DFT results

When 1:2 ordered perovskite barium cobalt tantalate is calculated with PBEsol+DMFT at 600 K, paramagnetic, the largest equal-time local moment ⟨m_z²⟩^(1/2) from dynamical mean-field theory (DMFT) is 2.90 μB, the maximum single-axis long-lived local moment of the paramagnetic phase from DMFT is 2.9 μB and the PM-phase electronic gap within DMFT is 2.6 eV.
When CaFeO2 (P-421m) is calculated with PBEsol+DMFT at 600 K, paramagnetic, the largest equal-time local moment ⟨m_z²⟩^(1/2) from dynamical mean-field theory (DMFT) is 3.84 μB, the maximum single-axis long-lived local moment of the paramagnetic phase from DMFT is 3.8 μB and the PM-phase electronic gap within DMFT is 2.0 eV.
When FeAl2I8 (C2/m) is calculated with PBEsol+DMFT at 600 K, paramagnetic, the largest equal-time local moment ⟨m_z²⟩^(1/2) from dynamical mean-field theory (DMFT) is 3.90 μB, the maximum single-axis long-lived local moment of the paramagnetic phase from DMFT is 3.9 μB and the PM-phase electronic gap within DMFT is 2.0 eV.
We ran PBEsol+DMFT at 600 K, paramagnetic on monoclinic Na2CrCl4 (P21/c) and found that its largest equal-time local moment ⟨m_z²⟩^(1/2) from dynamical mean-field theory (DMFT) is 4.01 μB, its maximum single-axis long-lived local moment of the paramagnetic phase from DMFT is 4.0 μB and its PM-phase electronic gap within DMFT is 2.2 eV.
We ran PBEsol+DMFT at 600 K, paramagnetic on tetragonal Sr2CoO3Cl (P4/nmm) and found that its largest equal-time local moment ⟨m_z²⟩^(1/2) from dynamical mean-field theory (DMFT) is 3.71 μB, its maximum single-axis long-lived local moment of the paramagnetic phase from DMFT is 3.7 μB and its PM-phase electronic gap within DMFT is 2.5 eV.
We ran PBEsol+DMFT at 600 K, paramagnetic on cubic Sr2CoMoO6 (Fm-3m) and found that its largest equal-time local moment ⟨m_z²⟩^(1/2) from dynamical mean-field theory (DMFT) is 2.87 μB, its maximum single-axis long-lived local moment of the paramagnetic phase from DMFT is 2.8 μB and its PM-phase electronic gap within DMFT is 1.3 eV.